DFT results

We ran DFT (r2SCAN) on Ni5InSe8 (space group #216) and found that its selenium 4p band centre (filled states only, Fermi level at zero) is -3.55 eV. When Y6IrSe3S2 (space group C2/m) is calculated with DFT (r2SCAN), the sulfur 3p band centre (filled states only, Fermi level at zero) is -5.41 eV.